Compound & Symmetry & Case & Functional & Result \\
\hline
hexagonal potassium zinc phosphide (KZnP) & P63/mmc & - & HSE06 & calculated bandgap energy 1.71 eV \\
tetragonal SrC2 & I4/mmm & (100) biaxial strain, ε = +0.5% & PBEsol & lowest zone-centre optic mode frequency (negative when imaginary) 194.2 cm-1 \\
HgInPS & R3m & - & B3LYP & atomic volume 27.1 Å³ per atom \\
monoclinic InGa2Te2Se & Cm & (001) biaxial strain, ε = -3% & TASK & calculated direct band gap 2.075 eV \\